Simulation summary

## SrMo0.5Ru0.5O3 in Pm-3m, random alloy
r²SCAN+U results
formation energy from the elements: -2.39 eV atom⁻¹

## HfVTe4 in P2/m
r²SCAN+rVV10 results
formation energy from the elements: -0.70 eV atom⁻¹

## Ho6CoTe2 in P-62m
r²SCAN+rVV10 results
formation energy from the elements: -0.75 eV atom⁻¹

## YbAu4 in I4/m
r²SCAN results
formation energy from the elements: -0.55 eV atom⁻¹

## Co0.233Fe0.767Al in Pm-3m, random mixed crystal
r²SCAN results
formation energy from the elements: -0.26 eV atom⁻¹

## ordered Zr0.5Ti0.5Te2 in P2/m
r²SCAN+rVV10 results
formation energy from the elements: -0.93 eV atom⁻¹